- Ti8N5 (space group P-4m2), +1.5% biaxial strain in the (100) plane: GFN1-xTB (tight binding) strain energy 3.132 meV per atom, ⟨σ∥⟩ (tension positive) 2.669 GPa
- delta-molybdenum mononitride (space group P6_3mc, No. 186), -2% uniaxial strain along [1-100]: PET-MAD-S 1.6 (machine-learned potential) (remark: doubtful: the cells may differ in a second way, such as a distortion that only some of them made, so their differences needn't come from the stated change) strain energy -6.039 meV per atom, σ (uniaxial, tension positive) -5.745 GPa
- hafnium(IV) telluride (HfTe2), two-dimensional crystal, +3% biaxial strain in its plane: PET-OMat-S (machine-learned potential) strain energy 11.49 meV per atom, avg. in-plane σ2D (tension > 0) 1.319 N/m
- intermetallic MnFe2 (space group C2/m, No. 12), +1.5% biaxial strain in the (001) plane, other dimensions held: DFT (PBEsol) (remark: doubtful) strain energy 8.241 meV per atom